| Formula | Symmetry | Functional | ρλ product along [001] [10⁻¹⁶ Ω m²] |
|---|---|---|---|
| Ba2 Si1 Sn1 Zn2 | P-6m2 | DFT (r2SCAN) | 141.4 |
| InSn | P4/mmm | WC | 8.873 |